With rev-vdW-DF2, we obtain for an ordered monolayer of the thiol C8H18S (R-SH → RS* + ½ H2, R = octyl) on clean Ta(110) (packing density 5.21 molecules/nm², 2 per supercell) (remark: this kind of calculation missed its lab check) a SAM thickness (uncoated surface's top atom to molecules' top atom, H atoms excluded) of 11.0 Å.

With optB88-vdW//r²SCAN+rVV10, we obtain for the reaction HfCp(NMe2)3 → Hf(NMe2)3* + C5H5* (HfCp(NMe2)3 = (cyclopentadienyl)tris(dimethylamido)hafnium) on clean Co(0001) (lateral cell area: 0.84 nm²) (remark: r2SCAN+rVV10 missed its lab check on barriers; from a constrained structure, not a true saddle) a transition-state energy relative to the separated reactants of -0.96 eV.

Calculations on the etch step (*Si)SiF3 + HF(g) + NH3(g) → *SiH + NH3(g) + SiF4(g) (HF breaking the last Si-Si back bond, with NH3 as the proton's relay; once the site has reacted with 2 HF) on mono-H-terminated Si(111), one H per top-layer Si (lateral cell area of 1.15 nm²) with HSE06-D3(BJ)//r²SCAN+rVV10 with a CCSD(T) cluster correction (remark: r2SCAN+rVV10 missed its lab check on barriers) yield an activation energy from the adsorbed state of 0.47 eV, a transition-state energy relative to the separated reactants of -0.33 eV, a reverse reaction barrier with the products still adsorbed of 1.90 eV and an overall activation barrier including product desorption (maximum energy increase from any state to a subsequent one) of 0.47 eV.

With harmonic transition-state theory on RPBE//rev-vdW-DF2, we obtain for the reaction MoOBr* → MoO* + Br* on Si-terminated tetragonal MoSi2(112) a log10 of the forward rate constant in s⁻¹ at 200 °C of 6.7, a log10 of the forward rate constant in s⁻¹ at 300 °C of 7.7, a log10 of the forward rate constant in s⁻¹ at 400 °C of 8.5 and a log10 of the backward rate constant in site⁻¹ s⁻¹ at 300 °C and unit coverages of 8.5.

Calculations on Hf on the Y site (Hf(Y)) in monoclinic YAl3N4 (Cm, monoclinic) (ordered alloy) with HSE06 + a hydrogenic model with r²SCAN's band mass (remark: spin-orbit coupling matters here, and is left out; less sure for a partly filled d or f shell; the host's gap may be too narrow; this method missed its lab check) yield an E(+1/0) - E_VBM of 3.70 eV and an E_CBM - E(+1/0) of 0.04 eV.

Calculations on Zn–SH bond cleavage in gas-phase Zn(SH) with B2GP-PLYP-D3(BJ)//ωB97X-D3(BJ) (remark: not checked against measurements) yield a D_0 of 1.20 eV.

With HSE06 on r²SCAN geometries, we obtain for an O atom (bonded to 1 Ga and 2 Zn; 3.98 Å from the defect) at an O vacancy (charge 0; the missing O was bonded to 2 In and 2 Zn; nearest metals In at 2.1 Å, In at 2.1 Å, Zn at 2.5 Å, Zn at 2.6 Å and Ga at 3.7 Å) in a-InGaZnO4 at a low density of 5.24 g/cm³ (remark: such values missed their lab check; a learned potential made the glass; includes a lasting rearrangement of the glass) a NQCC C_Q for ¹⁷O of 4.54 MHz.

Calculations on the reaction SiCl3N(C(CH3)(NCH3))(CH3)* → SiCl2N(C(CH3)(NCH3))(CH3)* + Cl* on Si-terminated CoSi2(111) with r²SCAN+rVV10//rev-vdW-DF2 (remark: the same calculation in rev-vdW-DF2 missed its lab check; the saddle is mainly another motion than the bond's breaking) yield a transition-state energy relative to the gas-phase reactant of 0.14 eV.